Si dangling bond back-bonded to three Si atoms near the Al<sub>2</sub>O<sub>3</sub>/Si(001) interface, 0.5 Å into the Si from interface 2, the lower (001) face of Si against Al2O3, total charge 0, reaction: among the atoms of Si-Cl + H2O, a step that breaks Si-Cl, Al-O and O-H and forms Si-O, Al-Cl and O-H by r²SCAN+rVV10 + transition-state theory with a kT/h prefactor (remark: one path at one site in one model; a more direct path may be much lower; not checked against measurements) → decadic logarithm of the forward rate constant in 1/s, corrected for zero-point energy, at 125 °C 7.2, decadic logarithm of the forward rate constant in 1/s, corrected for zero-point energy, at 400 °C 9.7